Calculated properties

Task: estimate the rev-vdW-DF2 result for the band of the bend of OH bonded to Si (mixed with the antisymmetric Si-O stretch of OH bonded to Si; the 3rd highest in wavenumber of 3 such; one mode per cell) at the reacting site after the step (O)2Hf(NEtMe)2* + H2O → (O)2Hf(NEtMe)(OH)* + HNEtMe (earlier: Hf(NEtMe)4 binds at O-H and loses NEtMe as HNEtMe, then the grafted group loses NEtMe as HNEtMe to another O-H) on amorphous SiO2 slab bearing 4.1 OH per square nanometer of surface (supercell cross-section 1.5 nm²) (remark: such values missed their lab check in r2SCAN+rVV10; one small patch, and a learned potential made the glass; the product may have lower forms).
Answer: harmonic vibrational frequency 831 cm-1

Q: What does harmonic transition-state theory on r²SCAN+rVV10//rev-vdW-DF2 give for the elementary step *Ir(hfac)(CO) → *Ir(CO) + *hfac over Ir(100) (hfac: hexafluoroacetylacetonate) (remark: the same calculation in rev-vdW-DF2 missed its lab check on barriers; a bond is so stretched that an adsorbate may be little more than its pieces; the barrier may be too low, as DFT didn't follow the whole path)?
A: The log10 of the rate constant of the forward reaction in s⁻¹ at 200 °C is 5.1, the log10 of the rate constant of the forward reaction in s⁻¹ at 300 °C is 6.4 and the log10 of the rate constant of the forward reaction in s⁻¹ at 400 °C is 7.3.

Task: estimate the HSE06 on r²SCAN geometries result for an O atom (bonded to 3 In; 3.99 Å from the defect) at interstitial H (charge +1; as a hydroxyl; nearest metals Ga at 2.4 Å, In at 2.8 Å, Ga at 2.8 Å, In at 3.0 Å and Ga at 3.1 Å) in non-crystalline In-Ga oxide of metal composition In:Ga = 1:2 (remark: such values missed their lab check; a learned potential made the glass).
Answer: oxygen-17 quadrupolar coupling C_Q 5.79 MHz

Task: estimate the r2SCAN result for N on O's site next to a vacancy of O in monoclinic HfO2 [P21/c] (on the O site with 4 Hf neighbours at a mean 2.20 Å and the O site with 3 Hf neighbours at a mean 2.08 Å, net spin 0 μB at charge +1 and 1 μB at charge 0) (remark: the host also self-traps holes; such energies were too low in their lab check).
Answer: vertical photoluminescence energy for hole capture at charge 0 2.12 eV and Franck-Condon photoionization energy for hole release from charge +1 4.33 eV

Q: What does r2SCAN give for La on Zr's site in amorphous ZrB2 (mean over sites) (remark: not checked against measurements; a learned potential made the glass)?
A: The E_sub (vs. bulk La and bulk Zr) is 1.97 eV.

Task: estimate the all-electron r²SCAN ΔSCF on r²SCAN+rVV10 geometries result for an F atom (bonded to C; F-C 1.35 Å; one of 2 alike) of gaseous hexafluorobutadiene (C4F6) (isolated molecule).
Answer: F 1s binding energy shift relative to F bonded to H in gas-phase HF -0.61 eV

Q: What does transition-state theory on r²SCAN+rVV10 give for the reaction Si-H* + InCp → Si-In* + CpH (ligand exchange on a hydrogen-ended surface) on H-terminated Si(100)-(2×1) with one H per dimer atom (slab area 1.18 nm² per cell) (remark: not checked against measurements)?
A: The log10 of the pseudo-first-order rate constant (s⁻¹) for reaction of a free site with the gas at 1 Torr and 100 °C is -9.8, the log10 of the pseudo-first-order rate constant (s⁻¹) for reaction of a free site with the gas at 1 Torr and 200 °C is -7.3, the log10 of the pseudo-first-order rate constant (s⁻¹) for reaction of a free site with the gas at 1 Torr and 300 °C is -5.6, the log10 of the pseudo-first-order rate constant (s⁻¹) for reaction of a free site with the gas at 1 Torr and 400 °C is -4.4, the log10(k/s⁻¹) from the adsorbed state at 100 °C is -2.8 and the log10(k/s⁻¹) from the adsorbed state at 200 °C is 0.5.

Task: estimate the HSE06-D3(BJ)//r²SCAN+rVV10 result for the etch step (*P)2(*PF)InF → the surface without it + InF(g) (InF leaving; once the site has reacted with 1 F2) on InP(110) at zero adsorbate coverage (1.47 nm^2 surface supercell) (remark: not checked against measurements).
Answer: energy of reaction with the products at infinite separation 2.98 eV

Task: estimate the r²SCAN on HSE06 geometries result for the V(Mg)–Li(Mg) center in periclase (magnesia) (charge -1, spin 1, about C2v symmetry, nucleus: Mg with 6 O at 2.02 to 2.20 Å, 2.2 Å from the atom with the most spin, mean of 2 alike) (remark: the isotropic part lacks core polarization).
Answer: isotropic hyperfine constant a(²⁵Mg) 2.11 MHz and b(²⁵Mg) = (A∥ − a)/2 -0.43 MHz

Q: What does r²SCAN + Kubo-Greenwood on PBEsol geometries give for amorphous Ni3Al (a-Ni3Al) (melt-quenched, moments started parallel, atoms fixed, no phonons) (remark: the same calculation in PBEsol missed its lab check on glasses; this functional tends to overestimate metals' moments; a learned potential made the glass)?
A: The spin-up residual resistivity, up being parallel to the initial moments is 110 μΩ cm and the ρ0↓ with ↓ antiparallel to the starting moments is 220 μΩ cm.

Task: estimate the r²SCAN+rVV10//rev-vdW-DF2 result for adsorbed H2 on RhAl(110) (mixed Al/Rh termination, I precoverage 4.9 nm⁻²) (cell cross-section 1.01 nm^2) (remark: the same calculation in rev-vdW-DF2 missed its lab check on clean surfaces).
Answer: adsorption energy (negative values indicate binding) -0.27 eV

Q: What does transition-state theory on r²SCAN+rVV10 give for the reaction Si-O + HBr → Si-Br + H-O of one molecule with one Si-O bond in Hf2Si2O5N2 (amorphous) (one representative site, d(Si–O) = 1.67 Å, ∠Si–O–Si = 129°, attacked Si bound to 2 O + 2 N, leaving O to 2 Si) (remark: not checked against measurements; a learned potential made the glass; other bonds change too; the search is unsure in glasses with a metal; the highest of 2 saddles; includes the molecule's move from another atom, where it may react more easily; no tunnelling or back reaction)?
A: The log10 of the reaction rate constant k in s⁻¹ at 400 °C, starting from the molecular precursor state beside the bond is 11.9 and the log10 of the reaction rate constant k in s⁻¹ at 900 °C, starting from the molecular precursor state beside the bond is 12.1.